Within DFT-r2SCAN, Bi₂Sr₂O₅ (P2₁/m) is found to have an energy of formation of -2.13 eV per atom.

orthorhombic Ti₄Bi₄CaO₁₅ was studied in DFT-HSE06, where its energy of formation equals -2.37 eV per atom.